Q: What does DFT-r2SCAN give for a neutral Al vacancy (12-fold site) in Nb3CrAl2C2 (space group P3m1) (32-atom cell)?
A: The density of states within about 0.4 eV of the Fermi level is 0.524 states/eV per atom.

Q: What does r2SCAN-L give for a neutral N interstitial in Al2Cu3Y (space group P6/mmm) (36-atom simulation cell)?
A: The density of states within about 0.4 eV of the Fermi level is 0.412 states/eV per atom.

Task: estimate the HSE06+D3(BJ) result for Mo3Ti2S10 (space group Cm).
Answer: density of states within about 0.4 eV of the Fermi level 0.222 states/eV per atom

Q: What does DFT-r2SCAN give for a neutral vacancy on the Al sublattice in AlGa4Cu (space group I4/mcm) (24-atom simulation cell)?
A: The density of states within about 0.4 eV of the Fermi level is 0.269 states/eV per atom.

Q: What does DFT-HSE06 give for a Cr-for-Pt substitution in Cu3Pt (space group Pm-3m) (1 out of 8)?
A: The density of states within about 0.4 eV of the Fermi level is 0.241 states/eV per atom, the spin polarisation near the Fermi level is -2.73 %, the net spin moment of the cell is 4.8 μB and the largest spin moment on one atom is 3.970 μB.

Q: What does DFT (LDA) give for a Zn-for-Ti substitution in ordered Zr0.5Ti0.5Se2 (space group P2/m) (1 out of 4)?
A: The density of states within about 0.4 eV of the Fermi level is 0.358 states/eV per atom.

Task: estimate the DFT-HSE06 result for Sr4Nb3O10 (space group I4/mmm).
Answer: density of states within about 0.4 eV of the Fermi level 0.197 states/eV per atom

Task: estimate the MS-B86bl result for Re substituting for Mg in spinel MgV2O4 (space group Fd-3m) (1 in 4) (remark: not the ground state).
Answer: density of states within about 0.4 eV of the Fermi level 0.379 states/eV per atom, spin polarisation near the Fermi level 92.12 %, net spin moment of the cell 17 μB and largest spin moment on one atom 2.085 μB

Q: What does rev-vdW-DF2 give for P substituting for As in Ni7GaAs2 (space group I4/mmm) (1 in 10)?
A: The density of states within about 0.4 eV of the Fermi level is 0.578 states/eV per atom.

Task: estimate the OFR2 result for SnPt4Se10 (space group P-3m1).
Answer: density of states within about 0.4 eV of the Fermi level 0.194 states/eV per atom

Q: What does HISS give for a Cu-for-Pt substitution in Pt3V (space group P63/mmc) (1 out of 18) (remark: doubtful: the cells may be in different spin or electronic states, so their differences needn't come from the stated change)?
A: The density of states within about 0.4 eV of the Fermi level is 0.451 states/eV per atom, the spin polarisation near the Fermi level is 25.36 %, the net spin moment of the cell is 9.585 μB and the largest spin moment on one atom is 1.947 μB.

Q: What does DFT-r2SCAN give for a neutral Mn-on-Ti antisite in Mn3WTi2 (space group P4/mmm) (24-atom simulation cell) (remark: doubtful)?
A: The density of states within about 0.4 eV of the Fermi level is 0.532 states/eV per atom, the spin polarisation near the Fermi level is -47.00 %, the net spin moment of the cell is 1.263 μB and the largest spin moment on one atom is 3.462 μB.

Q: What does DFT-r2SCAN give for Ag substituting for Bi in Sc5SnBi4 (space group I4/m) (1 in 12)?
A: The density of states within about 0.4 eV of the Fermi level is 0.293 states/eV per atom.

Task: estimate the rVV10 result for Ir2PtAl3 (space group P4/mmm).
Answer: density of states within about 0.4 eV of the Fermi level 0.217 states/eV per atom

Q: What does HSEsol give for a neutral N interstitial in AlNb4B (space group P4/mcc) (24-atom simulation cell)?
A: The density of states within about 0.4 eV of the Fermi level is 0.383 states/eV per atom.

Task: estimate the DFT-PBEsol result for MnZr3Sc3Sb2 (space group P-62m) (remark: doubtful: it relaxed to a cell whose proportions differ from the given one's by over 8%).
Answer: density of states within about 0.4 eV of the Fermi level 1.102 states/eV per atom, spin polarisation near the Fermi level 2.62 % and largest spin moment on one atom 0.793 μB

Q: What does optB88-vdW give for Ga4NiCa (space group Pmma)?
A: The density of states within about 0.4 eV of the Fermi level is 0.317 states/eV per atom.

Q: What does AM05 give for Mn4MoV (space group F-43m)?
A: The density of states within about 0.4 eV of the Fermi level is 1.451 states/eV per atom.

Q: What does DFT-PBEsol give for AlRuTi6C4 (space group P-6m2)?
A: The density of states within about 0.4 eV of the Fermi level is 0.391 states/eV per atom.

Task: estimate the BEEF-vdW result for a Co-for-Ni substitution in InAgNi4 (space group F-43m) (1 out of 16).
Answer: density of states within about 0.4 eV of the Fermi level 1.010 states/eV per atom, spin polarisation near the Fermi level -10.26 %, net spin moment of the cell 2.381 μB and largest spin moment on one atom 1.351 μB

Task: estimate the TPSS result for a Mo-for-vanadium substitution in VSiSb (space group P4/nmm) (1 out of 8).
Answer: density of states within about 0.4 eV of the Fermi level 0.295 states/eV per atom

Q: What does DFT-HSE06 give for Cu3P (space group P63cm)?
A: The density of states within about 0.4 eV of the Fermi level is 0.080 states/eV per atom.

Task: estimate the DFT-HSE06 result for a N-for-O substitution (4-fold site) in BiCuCaBaO5 (space group P4mm) (1 out of 20).
Answer: density of states within about 0.4 eV of the Fermi level 0.064 states/eV per atom and spin polarisation near the Fermi level -8.11 %

Q: What does r2SCAN+SOC give for a Cd-for-Ga substitution in GaCo2Zr5 (space group I4/mcm) (1 out of 4)?
A: The density of states within about 0.4 eV of the Fermi level is 1.040 states/eV per atom.